Computed values

DFT (PBEsol) gives Ti2Al (space group I4/mcm) a volume of 16.7 Å³/atom.
r2SCAN meta-GGA gives orthorhombic MnHg4Se2Te3 (space group Imm2) (remark: not the ground state) a volume of 32.3 Å³/atom.
DFT-LDA gives tetragonal Ga3InP2Sb2 (space group P-4m2) a volume of 24.9 Å³/atom.
vdW-DF3-opt1 predicts that trigonal WMoNaCs3O8 (space group P3m1) (-0.5% biaxial strain in the (0001) plane) has a volume of 19.5 Å³/atom.
DFT (PBEsol) gives InGaAlBSb4 (space group I-4) a volume of 26.9 Å³/atom.
BEEF-vdW predicts that orthorhombic ZnAl2Mo3V6 (space group Immm) has a volume of 14.3 Å³/atom.
DFT (PBEsol) predicts that zincblende BeTe (-2.25% uniaxial strain along [110]) has a volume of 21.8 Å³/atom.
PET-OMAD-S (machine-learned potential) predicts that tetragonal LaTeI (space group P4/nmm) has a volume of 34.1 Å³/atom.